Calculated properties

A C atom (in C6H16NSi; bonded to H, N and 2 C; one of 2 alike) of reacted SiH3(NiPr2) (split into C6H16NSi (on O) and H (on Si)) on amorphous SiO₂ surface with OH at an areal density of 4.1 nm⁻² (coverage 0.69 per nm²) was studied in r²SCAN+rVV10 (remark: one small patch, and a learned potential made the glass; the surface is metastable, as it has a lower form; other products may be lower), where its bond length C-H equals 1.10 Å, its bond length C-N equals 1.50 Å, its shortest bond length C-C equals 1.52 Å, its longest bond length C-C equals 1.53 Å and its height above the adsorbate-free surface's top heavy atom equals 0.0 Å.